Calculated properties

DFT-PBEsol run on monoclinic WRb2F4Cl2 (No. 12), (010) slab, thickness t = 6.2 Å finished: surface formation energy = 0.27 J/m²
DFT (LDA) run on K3H2GeNO3 (P-1), neutral H vacancy (site 2 of 2), 40-atom cell finished: net μ_spin per cell = 1 μ_B, maximum spin magnetic moment on a single atom = 0.690 μ_B
EAM (force field) run on monoclinic Ni2PtCo2 (No. 12) (remark: without LO-TO splitting) finished: highest phonon wavenumber at q = 0 (without LO–TO splitting) = 282 cm^-1
PET-OMAD-S+D3(BJ) (machine-learned potential) run on Bi5SbS3Te6 (Cm) finished: wavenumber of the lowest-lying optical phonon at the Brillouin zone centre (negative if imaginary) = 31.72 cm^-1
rVV10 run on triclinic TaHf2S5Te (No. 1), nitrogen incorporated on the sulfur sublattice (site 2 of 5), sublattice concentration 1/20 finished: density of electronic states g(E) within roughly 0.4 eV on either side of the Fermi level = 0.328 states/eV per atom
DFT-PBEsol run on tetragonal In4AgRh5 (No. 123) finished: average volume per atom = 16.0 Å³ per atom
DFT-PBEsol run on Ir8Al7Co (Fd-3m), far pair finished: density of electronic states g(E) within roughly 0.4 eV on either side of the Fermi level = 0.410 states/eV per atom, spin polarization around the Fermi energy = -31.82 %, net μ_spin per cell = 4.809 μ_B, maximum spin magnetic moment on a single atom = 1.657 μ_B
DFT-r2SCAN run on hexagonal Ga6Ni4Y (No. 187), neutral nickel vacancy (8-fold site), 33 atoms per supercell finished: density of electronic states g(E) within roughly 0.4 eV on either side of the Fermi level = 0.372 states/eV per atom
DFT-r2SCAN run on CsCl-type ThSb, (110) slab, thickness t = 13.5 Å finished: mean NN distance = 3.280 Å, geometric slab thickness excluding atomic radii = 11.12 Å, minimum nearest-neighbour distance = 3.193 Å
AM05 run on monoclinic Au2Ba4AsP (No. 10), neutral arsenic vacancy, 32 atoms per supercell (remark: doubtful) finished: net μ_spin per cell = 0.000 μ_B, maximum spin magnetic moment on a single atom = 0.000 μ_B
DFT-r2SCAN run on In4AlAs3Sb2 (Cm), (010) surface, 8.7 Å film finished: electron affinity = 3.81 eV
DFT-r2SCAN run on SrMgPd4Sn2 (R-3m), (11-20) surface, 11.3 Å film finished: electron work function = 3.92 eV
DFT-PBEsol run on beta-Nb2C, zirconium incorporated on the niobium sublattice, sublattice concentration 1/18 finished: energy of substitution = 0.15 eV
optB88-vdW run on tetragonal GaZn2Nb (No. 123), neutral gallium-on-niobium antisite, 32 atoms per supercell finished: density of electronic states g(E) within roughly 0.4 eV on either side of the Fermi level = 0.237 states/eV per atom
DFT-PBEsol run on cubic Ni4PdS8 (No. 216), (001) slab, thickness t = 9.4 Å finished: electron work function = 5.40 eV
DFT-HSE06 run on monoclinic Cd2MgSTe2 (No. 8), (010) slab, thickness t = 6.6 Å finished: calculated smallest direct gap = 2.761 eV
DFT-HSE06 run on monoclinic Sr4PSbCl2 (No. 10) finished: Hill shear modulus = 15.09 GPa, aggregate Young's modulus Y (VRH) = 38.24 GPa, polycrystalline Poisson's ratio ν (Hill average) = 0.267, longitudinal acoustic velocity (polycrystalline average) = 3.618 km s⁻¹, speed of sound (shear waves, polycrystal) = 2.039 km s⁻¹, Debye temperature ΘD from the average sound velocity = 210.9 K
PET-OMat-S+D3(BJ) (machine-learned potential) run on rhombohedral AlAuS2 (No. 166) finished: average volume per atom = 19.0 Å³ per atom
rev-vdW-DF2 run on hexagonal Ga2TeSe (No. 186), sheet, 2-layer slab finished: electron effective mass = 0.13 m_e
r2SCAN+rVV10 run on tetragonal CoMn4Ti5 (No. 123), (110) slab, thickness t = 6.2 Å (remark: doubtful) finished: density of electronic states g(E) within roughly 0.2 eV on either side of the Fermi level = 0.962 states/eV per atom, spin polarization around the Fermi energy = -31.26 %, maximum spin magnetic moment on a single atom = 3.328 μ_B
DFT-PBEsol run on hexagonal NiTiSi (No. 189), (10-10) slab, thickness t = 5.2 Å finished: density of electronic states g(E) within roughly 0.2 eV on either side of the Fermi level = 1.213 states/eV per atom
DFT-PBEsol run on KInSbH (R3m), (11-20) surface, 11.3 Å film finished: surface formation energy = 0.40 J/m²
optPBE-vdW run on CaCu8As4 (I4/m), (101) surface, 3.6 Å film finished: calculated VBM–CBM gap = 0.00 eV
WC run on CsCl-type RuTi, nickel incorporated on the titanium sublattice, sublattice concentration 1/16 finished: density of electronic states g(E) within roughly 0.4 eV on either side of the Fermi level = 0.452 states/eV per atom, spin polarization around the Fermi energy = -8.35 %, net μ_spin per cell = 1.234 μ_B, maximum spin magnetic moment on a single atom = 0.591 μ_B
DFT-r2SCAN run on monoclinic Ni2CuAgRu2 (No. 6) (remark: doubtful: it includes the strain energy of another functional's geometry) finished: energy of mixing ΔE_mix (reference states: Ru2AgCu3 and Ru2AgNi3, both in space group Amm2) = 2.409 meV/atom
EAM (force field) run on trigonal Al5Co (No. 164), (10-10) slab, thickness t = 7.3 Å finished: surface formation energy = 1.10 J/m²
DFT-PBEsol run on monoclinic Al2Ga3NP4 (No. 8) (remark: without LO-TO splitting) finished: highest phonon wavenumber at q = 0 (without LO–TO splitting) = 640 cm^-1
DFT-PBEsol run on Bi4Ta2O11 (P-1), Ru substituting for Ta (site 2 of 2), 1 in 4 (remark: doubtful: two programs disagree under PBEsol) finished: maximum spin magnetic moment on a single atom = 1.526 μ_B
PET-OMat-S (machine-learned potential) run on HfTiSi4 (Pmma) finished: incompressibility = 127 GPa
SG4 run on trigonal Cu2Ag (No. 164) finished: average volume per atom = 13.3 Å³ per atom
DFT-PBEsol run on tetragonal Hf2Ge (No. 140) finished: average volume per atom = 18.7 Å³ per atom
GAM run on orthorhombic PtY2Si (No. 38), neutral platinum vacancy, 24-atom supercell, referenced to the pure elements (remark: doubtful: it includes the strain energy of another functional's geometry) finished: E_f = 3.00 eV